Simulation summary

AuSbV₆ (Pm3̄, #200) by DFT (r2SCAN) => mean Bader basin volume (V) 12.4 Å³, mean Bader basin volume (Au) 23.2 Å³, mean Bader basin volume (Sb) 23.7 Å³
Am₂O₇Ta₂ (Fd3̄m, #227) by DFT (r2SCAN) => mean Bader basin volume (Am) 19.4 Å³, mean Bader basin volume (Ta) 9.4 Å³, mean Bader basin volume (O) 13.2 Å³
barium metagermanate (BaGeO₃) (P6̄2m, #189) by DFT (r2SCAN) => mean Bader basin volume (Ba) 26.8 Å³, mean Bader basin volume (Ge) 8.7 Å³, mean Bader basin volume (O) 17.7 Å³
C₁₃H₁₀N₄ (Cc, #9) by r²SCAN+rVV10 => mean Bader basin volume (C) 10.0 Å³, mean Bader basin volume (H) 6.4 Å³, mean Bader basin volume (N) 17.9 Å³
Ag₄Ga₃SnSr₂ (P4̄m2, #115) by DFT (r2SCAN) => mean Bader basin volume (Sr) 19.9 Å³, mean Bader basin volume (Ag) 24.4 Å³, mean Bader basin volume (Ga) 20.9 Å³, mean Bader basin volume (Sn) 26.8 Å³
PdZn₂Zr (P2₁/m, #11) by DFT (r2SCAN) => mean Bader basin volume (Zr) 15.4 Å³, mean Bader basin volume (Pd) 20.3 Å³, mean Bader basin volume (Zn) 15.0 Å³
LaScMgZn (P4mm) by DFT (r2SCAN) => mean Bader basin volume (La) 28.6 Å³, mean Bader basin volume (Sc) 15.5 Å³, mean Bader basin volume (Mg) 24.6 Å³, mean Bader basin volume (Zn) 30.1 Å³
DyHoNBr3 (C2/m) by r²SCAN+rVV10 => mean Bader basin volume (Dy) 15.6 Å³, mean Bader basin volume (Ho) 15.1 Å³, mean Bader basin volume (N) 17.0 Å³, mean Bader basin volume (Br) 34.1 Å³
BeCsTe₃V (P2₁/m, #11) by r²SCAN+rVV10 => mean Bader basin volume (Cs) 38.3 Å³, mean Bader basin volume (Be) 3.1 Å³, mean Bader basin volume (V) 12.3 Å³, mean Bader basin volume (Te) 42.7 Å³
K2Nd2PaSe6 (C2/m) by r²SCAN+rVV10 => mean Bader basin volume (K) 22.3 Å³, mean Bader basin volume (Nd) 20.1 Å³, mean Bader basin volume (Pa) 21.4 Å³, mean Bader basin volume (Se) 40.9 Å³
BaLaMg2Sn2 (P-3m1) by DFT (r2SCAN) => mean Bader basin volume (Ba) 31.7 Å³, mean Bader basin volume (La) 26.8 Å³, mean Bader basin volume (Mg) 10.3 Å³, mean Bader basin volume (Sn) 54.2 Å³
MnMoRh₁₄ (P4/mmm, #123) by DFT (r2SCAN) => mean Bader basin volume (Mo) 12.3 Å³, mean Bader basin volume (Mn) 9.8 Å³, mean Bader basin volume (Rh) 14.2 Å³